Simulation summary

DFT (PBEsol) gives indium atoms randomly occupying tungsten lattice sites in tungsten (space group #229) (defect-to-lattice-site ratio 3.0:100) a typical In–In NN distance of 5.36 Å, a typical shortest In–W distance for each In atom of 2.78 Å and a typical W–W NN distance of 2.70 Å.